crystal, symmetry, system, functional, remark, result, measured
sublimation 1/2 Ti2(C3H9NSi)2(C5H4Me)2Cl2(s) → TiC9ClH16NSi(g) (C3H9NSi has SMILES C[Si](C)(C)[N-2]), -, "molecular crystal, space group P-421c, Z = 4 in the primitive cell", rev-vdW-DF2, this method missed its lab check on differences between like compounds; this functional's sublimation energies depend on the pseudopotentials, static sublimation energy (no vibrations) 271.0 kJ/mol; sublimation enthalpy at 298 K (estimated as the static energy minus 2RT) 266.0 kJ/mol, -
"180° domain wall parallel to (10-10) in Al0.750Gd0.250N (wurtzite, P6_3mc)", -, "IDB* zigzag inversion boundary, a single random decoration of 216 lattice sites", r2SCAN+rVV10, -, mean bond length of Al (inside a domain) 1.925 Å; mean bond length of Gd (inside a domain) 2.285 Å; mean bond length of Al (at the wall) 1.914 Å; mean bond length of Gd (at the wall) 2.307 Å, -
IrAl, Pm-3m, "freestanding 1.91 nm (110) film, 9 atomic layers thick, [1-10] transport direction, T = 300 K", r2SCAN, not checked against measurements, ballistic conductance per width (Fermi level shifted by -0.2 eV) 6.94 G₀/nm; ballistic conductance per width (Fermi level shifted by -0.1 eV) 6.79 G₀/nm; ballistic conductance per width (Fermi level shifted by +0.1 eV) 6.81 G₀/nm; ballistic conductance per width (Fermi level shifted by +0.2 eV) 7.09 G₀/nm, -
NH2 adsorbed on Ru(0001)-(2×2)-O with 0.25 ML O in hcp hollows, -, "coverage 0.99 × 10¹⁴ cm⁻², molecular state", r2SCAN+rVV10, -, deformation energy of the surface 0.26 eV; deformation energy of the adsorbate 0.03 eV; interaction energy of the deformed adsorbate and surface -3.35 eV; nonlocal dispersion term of the adsorption energy -0.20 eV; zero-point energy change on adsorption 0.21 eV; highest harmonic wavenumber of the adsorbate 3519 cm-1, -
substitutional Cl at the O site in amorphous InGaZnO4, -, "O site with Zn–O = 1.96 Å and In–O = 2.03, 2.08 Å before defect formation, EF = E_CBM, chemical potentials from ½Cl2 and ½O2", HSE06 (relaxed in HSE06), a learned potential made the glass; not checked against measurements; one site in one model, formation energy (charge +1) 1.44 eV, -
Lu-doped monoclinic HfO2 (P21/c) with Lu on 18.8% of cation sites and charge-compensating vacancies on 4.69% of O sites, -, "zero stress, one Hf26Lu6O61 special quasirandom structure (SQS)", r2SCAN, not checked against measurements; the polar phase is strongly distorted; a more distorted form of the stress-free polar phase is lower, energy relative to the polar Pca21 phase -31.5 meV per formula unit, -
amorphous Al2O3 with 7.2 OH per nm², -, "tetrakis(ethylmethylamido)hafnium adsorbed, 2.22 nm² cell", r2SCAN+rVV10, not checked against measurements; includes a surface proton's move; one patch of a glass that a learned potential made; the slab has a lower form, molecular adsorption energy (negative if bound) -1.67 eV, -
amorphous In-Ga oxide (In:Ga = 1:5), -, "Ga atom (neighbours O at 1.81, 1.85 and 1.88 Å; nearest metal Ga at 2.99 Å; 1.68 Å from the defect) with the most spin in its sphere at an O vacancy (charge +1; the missing O was bonded to 1 In and 2 Ga; nearest metals Ga at 1.6 Å, Ga at 1.7 Å, In at 2.6 Å, Ga at 3.3 Å and In at 3.7 Å)", HSE06 on r2SCAN geometries, a learned potential made the glass; this form is never the stable one in HSE06, net s spin on the atom (in its PAW sphere) 0.098 electrons; net p spin on the atom (in its PAW sphere) 0.113 electrons; net d spin on the atom (in its PAW sphere) 0.008 electrons, -
gas-phase reaction CH3CCH → CH2CCH + H, -, -, RPBE//PBE0-D3(BJ), -, reaction enthalpy at 298 K 347.2 kJ/mol, -
the aqueous cleavage of the Si-Ge bond of SiH2(GeH3)-GeH3 (a cluster model of SiGe) by HF2⁻ with NH4⁺, -, "3 further explicit waters, etchant at 1 mol/L, its parts already together, associative path", ωB97M-V/SMD//B3LYP-D4, "this method missed its lab check; rough, as its top isn't a saddle; ωB97M-V's barriers for Ge and SiGe are far above those from measured etch rates", gas-phase electronic part of the Gibbs energy barrier at 25 °C 123.2 kJ/mol; continuum solvation part of the Gibbs energy barrier at 25 °C -83.0 kJ/mol; zero-point part of the Gibbs energy barrier at 25 °C -2.2 kJ/mol; thermal enthalpy part of the Gibbs energy barrier at 25 °C 2.1 kJ/mol; entropic (-TΔS) part of the Gibbs energy barrier at 25 °C 45.7 kJ/mol, -
freestanding polar orthorhombic (Pmn2_1) HfO2 (011) slab with 5 cation layers, -, "indexed on a 3.4 × 5.1 × 3.8 Å cell, with 4 H2O taken up on each face per 43 Å² cell, faces named by its polarization as cut", r2SCAN on r2SCAN+rVV10 geometries, "the same calculation in r2SCAN+rVV10 missed its lab check; the film left that phase as it relaxed, and what it became depends on the search; rough, as the bare film leaves this phase", "energy change from the bare film (per H2O taken up, negative if favorable) -1.119 eV", -
the reaction CHCC* → CCC* + H* on Mo(111), -, -, harmonic transition-state theory on RPBE//rev-vdW-DF2, -, "log10 of the forward rate constant in s⁻¹ (200 °C) -0.8; log10 of the forward rate constant in s⁻¹ (300 °C) 1.5; log10 of the forward rate constant in s⁻¹ (400 °C) 3.2; log10 of the backward rate constant in s⁻¹ (300 °C, per site at unit coverages) 5.9", -
the reaction TiI4* → TiI3* + I* on Si-terminated C54-TiSi2(111) precovered with 10.3 Cl per nm², -, 1.36 nm² cell, RPBE//rev-vdW-DF2, "the layer has a lower arrangement that the search missed; the surface itself rearranges; counts from the reactant's rearranged layer; the top may be too high, as its layer is in a higher form than the reactant's; may include a further rebuilding of the surface; it binds differently on the clean surface; the clean surface's value is doubtful", "energy of the transition state less that on the clean surface, both relative to the gas 1.89 eV", -
gaseous LuCl⁺, -, "doublet, cation of: lutetium monochloride", ωB97X-D3(BJ), -, zero-point energy 0.026 eV; harmonic wavenumber 427 cm-1, -
HBr adsorbed on Al-terminated Al3Ti(110), -, -, detailed balance with unit sticking on r2SCAN+rVV10//rev-vdW-DF2, the same calculation in rev-vdW-DF2 missed its lab check on binding energies, log10 of the desorption rate constant in s⁻¹ (200 °C) 11.7; log10 of the desorption rate constant in s⁻¹ (300 °C) 12.1; log10 of the desorption rate constant in s⁻¹ (400 °C) 12.3, -
gas-phase dissociation AlMe2(NH3) → AlMe2 + NH3, -, -, B2GP-PLYP-D3(BJ)//ωB97X-D3(BJ), not checked against measurements, bond dissociation energy at 0 K 0.82 eV, -
amorphous SiO2 film surface with an areal OH density of 4.1/nm², -, "reaction O-H* + SiH2(NEt2)2 → O-SiH2(NEt2)* + HNEt2 (SiH2(NEt2)2 = bis(diethylamino)silane), 1.45 nm² surface unit cell", optB88-vdW//r2SCAN+rVV10, not checked against measurements; one patch of a glass that a learned potential made; the reference surface relaxed to a lower form; the slab has a lower form, reaction energy (from the separated reactants to the adsorbed products) -1.66 eV; reaction energy (from the separated reactants to the separated products) -0.97 eV; desorption energy of the gaseous product 0.70 eV, -
V_O+NH near the interface of amorphous Al2O3 on amorphous InGaZnO4, -, "in the amorphous Al2O3, 2.0 Å away from interface 1", HISS, one site in one model; a metastable level in HSE06; the glass itself may hold the carrier; includes a wider rearrangement of the stack; the same calculation in HSE06 missed its lab check, transition level above valence band of amorphous InGaZnO4 (+2/+1) 2.97 eV, -
"aqueous Si(NH2)2(OH)-OSiH3 + HF reaction (Si–O cleavage, silicon oxynitride cluster model)", -, "with 3 extra explicit water molecules and 1 M etchant, via an associative route", PBE0-D3(BJ)/SMD//B3LYP-D4, this method missed its lab check, "Gibbs energy of the reactant complex relative to the separated reactants (25 °C) -8.6 kJ/mol; Gibbs energy of the first transition state relative to the separated reactants (Si-O forms, 25 °C) 26.4 kJ/mol; Gibbs energy of the first intermediate relative to the separated reactants (adduct, 25 °C) 1.6 kJ/mol; Gibbs energy of the second transition state relative to the separated reactants (2 H transfers, 25 °C) 8.7 kJ/mol; Gibbs energy of the second intermediate relative to the separated reactants (adduct, 25 °C) -5.6 kJ/mol; Gibbs energy of the third transition state relative to the separated reactants (3 H transfers, 25 °C) 3.0 kJ/mol", -
gas-phase dissociation Ge(CH2Ph)Cl3⁺ → GeCl3 + CH2Ph⁺, -, -, ωB97M-V//ωB97X-D3(BJ), not checked against measurements, dissociation energy at 0 K 1.30 eV, -
TiAl3-type NbGa3, -, -, r2SCAN, -, lattice constant a 3.791 Å; lattice constant c 8.721 Å, a = 3.803 Å
wurtzite aluminum nitride, P63mc, "Ge atom occupying a N lattice site, total magnetic moment 0 μB for q = +5 and 1 μB for q = +4", r2SCAN, one charge is never the lowest (negative U); an unsure charge correction, mass-weighted displacement ΔQ between the charge states (+5/+4) 8.80 amu^½ Å; largest displacement of an atom between the charge states (+5/+4) 0.86 Å, -
W, Im-3m, "interstitial S at the 1/2⟨111⟩ 71° mixed dislocation, Burgers vector 1/2⟨111⟩, line along ⟨111⟩, glide plane (110), one defect per 8.2 Å of line", PBEsol, -, distance from S to its nearest atom (in the bulk) 2.12 Å; Löwdin charge of S (in the bulk) 0.38 e, -
N_O in amorphous In-Ga-Zn-O (In:Ga:Zn = 1:1:4), -, "charge -1, as a nitride ion, with N bonded to Ga at 1.89 Å, Zn at 1.99 Å, Zn at 2.06 Å, In at 2.10 Å", r2SCAN, a learned potential made the glass, "highest harmonic wavenumber of the defect's atoms, with the host held 673 cm-1; Bader charge of that N -1.54 e", -